Simulation summary

Ba<sub>4</sub>O<sub>2</sub>Br<sub>6</sub> (P4<sub>2</sub>/nmc) / r2SCAN+rVV10 / formation energy per atom -2.37 eV atom⁻¹
TiRa<sub>2</sub>O<sub>4</sub> (Cmcm) / r2SCAN+rVV10 / ω<sub>max</sub>(Γ) without LO-TO splitting 601 cm⁻¹ / differential Raman cross-section per unit volume of the most intense peak between 120 and 400 cm⁻¹ 591.5 10⁻⁹ per cm and steradian / total Raman efficiency S<sub>tot</sub> in the 120–400 cm⁻¹ window without LO lines 1510.3 10⁻⁹ per cm and steradian / area of the most intense Raman band in the 120–400 cm⁻¹ range as a percentage of the full-spectrum area 28 %
BaTeI (C2/m) / r2SCAN meta-GGA / calculated smallest valence-to-conduction band separation at the same k-point 1.18 eV
InYLi<sub>2</sub>O<sub>4</sub> (I-4m2) / r2SCAN, of the electrons alone, at long wavelengths / refractive index (RI) 1.948 / linear birefringence 0.010
Be<sub>2</sub>KSb<sub>2</sub> (I4/mmm) / r2SCAN meta-GGA / room-temperature resistivity 34.4 uOhm cm
CuNa<sub>2</sub>As (Cmcm) / r2SCAN meta-GGA / formation energy per atom -0.47 eV atom⁻¹
antifluorite dirhodium phosphide / r2SCAN meta-GGA / unscreened plasma frequency ω<sub>p</sub> from the r²SCAN functional 6.85 eV / electrical resistivity of a square nanowire 8 nm wide at room temperature (r2SCAN) 15.9 uOhm cm / ρ<sub>ph</sub>(77 K) from Ziman's resistivity formula 0.51 uOhm cm / r2SCAN phonon-limited TCR at room temperature 0.38 % per K / Drude momentum relaxation time at room temperature calculated with r²SCAN 26.5 fs / resistivity anisotropy ρ<sub>max</sub>/ρ<sub>min</sub> (r2SCAN) 1
Nb<sub>4</sub>TaTe<sub>4</sub> (I4/m), spin polarization neglected / r2SCAN meta-GGA / formation energy per atom -0.42 eV atom⁻¹
defect stannite zinc indium selenide / r2SCAN+rVV10 / net magnetization 0.00 μB per atom
NbCo<sub>2</sub>CsS<sub>6</sub> (C2) / HSE06 hybrid DFT / calculated smallest valence-to-conduction band separation at the same k-point 1.64 eV
LiMnBr3 (R-3) / r2SCAN+U / formation energy per atom -1.44 eV atom⁻¹
KBF4 (I-42m) / GGA-PBEsol / electronic contribution to the dielectric constant 1.74 / wavenumber of the lowest optical phonon at the Γ point 63 cm⁻¹ / highest zone-centre phonon wavenumber with the longitudinal-optical (LO) correction 1116 cm⁻¹ / polar coupling factor 1/ε(∞) − 1/ε(0) 0.346
Ag<sub>3</sub>TeI (Pmm2) / GGA-PBE / formation energy per atom -0.07 eV atom⁻¹
CaB<sub>2</sub>C<sub>6</sub> (P6/mmm) / r2SCAN meta-GGA / net magnetization 0.00 μB per atom
LiNdTi2O6 (Pmc21) / GGA-PBEsol / static dielectric constant ε<sub>0</sub> 37.3; vs expt.: Li0.5Nd0.5TiO3 (alloy): static permittivity = 75 (ceramic, microwave frequency)
Pb<sub>3</sub>S<sub>2</sub>I<sub>2</sub> (R-3m) / r2SCAN+rVV10 / static dielectric constant ε<sub>0</sub> 62.6
LaTl<sub>2</sub>I<sub>5</sub> (P2<sub>1</sub>/m) / r2SCAN+rVV10 / electron effective mass m* 6.51 mₑ
PtHfSi (Pnma) / r2SCAN meta-GGA / formation energy per atom -1.16 eV atom⁻¹
LiF2 (C2/m) / r2SCAN, of the electrons alone, at long wavelengths / linear birefringence 0.538 / refractive index (RI) 1.510
Al<sub>2</sub>CaSrGe<sub>2</sub> (P-6m2) / GGA-PBEsol / formation energy per atom -0.49 eV atom⁻¹
ThNBr (P4/nmm) / r2SCAN meta-GGA / formation energy per atom -2.24 eV atom⁻¹
As<sub>2</sub>O<sub>5</sub> (arsenic anhydride) (P2<sub>1</sub>2<sub>1</sub>2<sub>1</sub>) / an independent-particle absorption spectrum (r2SCAN+rVV10, shifted to HSE06's gap) / ion-clamped dielectric constant within the independent-particle approximation (IPA) 3.29 / static birefringence Δn (IPA) 0.027 / long-wavelength refractive index (IPA) 1.81 / Abbe number 42.2 / difference in optical absorption threshold between polarizations 0.19 eV / calculated energy of the absorption threshold above the fundamental gap 0.77 eV
Li2MgCl4 (Pna21) / r2SCAN meta-GGA / electronic contribution to the dielectric constant 2.36 / wavenumber of the lowest optical phonon at the Γ point 33 cm⁻¹ / highest zone-centre phonon wavenumber with the longitudinal-optical (LO) correction 426 cm⁻¹
NaNbTe2 (R3m), gap: G0W0, wavelength: 1064, thickness: 500 / r2SCAN with independent particles and G0W0's gap / ion-clamped dielectric constant within the independent-particle approximation (IPA) 13.44